monoclinic Sb<sub>2</sub>(SeO<sub>3</sub>)<sub>2</sub>(SeO<sub>4</sub>) [No. 15], (310) surface by r2SCAN meta-GGA → VBM depth below vacuum 6.9 eV
tetragonal Sr<sub>2</sub>CoN<sub>2</sub>(110) surface [No. 139] by r2SCAN meta-GGA → VBM depth below vacuum 3.5 eV
Ba2MgP2 [Cmc21], (130) surface by r2SCAN+rVV10 → VBM depth below vacuum 3.2 eV
rhombohedral LiCa<sub>3</sub>OsO<sub>6</sub>(11-20) surface [No. 167] by r2SCAN meta-GGA → VBM depth below vacuum 3.1 eV
TlSe-type In<sub>0.5</sub>Ga<sub>0.5</sub>Se(110) surface [No. 140] by r2SCAN+rVV10 → VBM depth below vacuum 4.7 eV
delafossite CuAlO<sub>2</sub>(01-12) surface [No. 166] by r2SCAN meta-GGA → VBM depth below vacuum 4.8 eV
Ca4Bi2O [I4/mmm], (001) surface by r2SCAN meta-GGA → VBM depth below vacuum 3.7 eV
BaCaNI [R-3m], (01-18) surface by r2SCAN+rVV10 → VBM depth below vacuum 3.6 eV
Bi3AlSb2O11 [Pc], (010) surface by r2SCAN meta-GGA → VBM depth below vacuum 6.4 eV
monoclinic HfSe<sub>2</sub>S(001) surface [No. 11] by r2SCAN meta-GGA → VBM depth below vacuum 5.8 eV
triclinic PdSe<sub>4</sub>S<sub>2</sub>I<sub>2</sub>(010) surface [No. 2] by r2SCAN+rVV10 → VBM depth below vacuum 5.7 eV
tetragonal ordered Ga<sub>0.75</sub>Al<sub>0.25</sub>P(102) surface [No. 121] by r2SCAN meta-GGA → VBM depth below vacuum 5.7 eV
orthorhombic Mg<sub>2</sub>PN<sub>3</sub>(100) surface [No. 36] by r2SCAN meta-GGA → VBM depth below vacuum 3.8 eV
BeGeN2 [Pna21], (120) surface by r2SCAN+rVV10 → VBM depth below vacuum 5.5 eV
orthorhombic SrMgH<sub>4</sub>(010) surface [No. 36] by r2SCAN meta-GGA → VBM depth below vacuum 5.2 eV
monoclinic Na<sub>2</sub>AgF<sub>4</sub>(10-2) surface [No. 14] by r2SCAN meta-GGA → VBM depth below vacuum 6.2 eV